{"formula": "TaNb2WS8", "sg": "Pmm2", "xc": "GFN1-xTB (tight binding)", "remark": "doubtful: it relaxed to a cell whose proportions differ from the given one's by over 8%", "DOS within ~0.4 eV of EF [states/eV per atom]": 0.681}
{"formula": "monoclinic BaMnAs2O8", "sg": "No. 12", "case": "neutral As monovacancy, 36-atom supercell, referenced to the pure elements", "xc": "r2SCAN", "remark": "not the ground state", "defect formation enthalpy ΔHf [eV]": 8.3}
{"formula": "orthorhombic Rh6Zn5B (rhodium zinc boride)", "sg": "No. 71", "xc": "r²SCAN+SOC", "DOS within ~0.4 eV of EF [states/eV per atom]": 0.618}
{"formula": "trigonal Al2BP2As", "sg": "No. 156", "case": "Pb at the Al position (site 4 of 4), 1 in every 16 substituted", "xc": "PBEsol", "substitution energy E_sub [eV]": 2.7}
{"formula": "monoclinic HfTi2O6 (hafnium titanium oxide)", "sg": "No. 8", "case": "neutral O self-interstitial, simulation box of 36 atoms", "xc": "r²SCAN+rVV10", "calculated largest Eg near the Fermi energy [eV]": 2.535, "calculated energy gap between occupied and unoccupied states [eV]": 2.535}
{"formula": "orthorhombic Cd4SSeTe2", "sg": "No. 38", "case": "I at the Se position, 1 in every 4 substituted", "xc": "r²SCAN+SOC", "remark": "doubtful: it includes the strain energy of another functional's geometry", "substitution energy E_sub [eV]": 1.0}
{"formula": "rhombohedral MnPt3Sb8 (manganese platinum antimonide)", "sg": "No. 148", "case": "(0001) surface plane, film thickness 3.7 Å", "xc": "PBEsol", "remark": "not the ground state", "spin polarisation of the electronic states near the Fermi level [%]": -9.35, "largest atomic spin magnetic moment [Bohr magnetons]": 3.318}
{"formula": "orthorhombic Sc5Se4S(010) surface", "sg": "No. 71", "case": "film thickness 10.7 Å", "xc": "PBEsol", "work function φ [eV]": 3.2}
{"formula": "hexagonal niobium digermanide(0001) surface", "sg": "No. 181", "case": "film thickness 9.0 Å", "xc": "r2SCAN", "surface energy [J m-2]": 1.9}
{"formula": "monoclinic CdHg6Te7 (cadmium mercury telluride)", "sg": "No. 8", "case": "neutral Te monovacancy (site 7 of 7), 42-atom supercell, referenced to the pure elements", "xc": "LDA", "remark": "doubtful: it includes the strain energy of another functional's geometry", "defect formation enthalpy ΔHf [eV]": 2.1}
{"formula": "Cs2NaCrF6", "sg": "Fm-3m", "xc": "PBEsol", "magnetic moment per atom [μB/atom]": 0.3}
{"formula": "monoclinic Pd2AsSe(001) surface", "sg": "No. 14", "case": "film thickness 11.4 Å", "xc": "HSE06", "DOS within ~0.2 eV of EF [states/eV per atom]": 0.324}